DFT results

compound, space group, system, functional, result
Ag₂CoRu, "Fm3̄m, No. 225", -, PBEsol, D(E) averaged from about 0.2 eV below to about 0.2 eV above E_F 1.158 states/eV per atom; ⟨v_F⟩ 2.734 10⁵ m/s; degree of spin polarisation around E_F -68.12 %; largest atomic spin magnetic moment 1.887 μB
MoTiN, "Imma, No. 74", -0.5% strain applied along the [010] axis, PET-OMAD-S (machine-learned potential), E_strain 0.303 meV/atom; axial stress under uniaxial loading (tensile positive) -1.674 GPa
GaIn₂As₃, "Cm, No. 8", -, LAK, calculated lowest direct bandgap 0.661 eV
hcp Al, "P6₃/mmc, No. 194", -, PBE, minimum optical phonon frequency ω_min at the Γ point (imaginary modes negative) 134.6 cm^-1
CuLiS₂, "Pnnm, No. 58", -1.5% (010) biaxial strain, PBEsol, calculated energy band gap 0.4 eV
Fe₂BiScO₆, "R3, No. 146", FM state, PBE, mean atomic volume 12 Å³ per atom
Bi₄Pt, "P4/nbm, No. 125", -, PBE, E_f -0.1 eV per atom
Ru₇W₃Ti₃, "R3m, No. 160", -1.2% (0001) biaxial strain, PBEsol, relative change in the (0001) interplanar spacing 1.096 %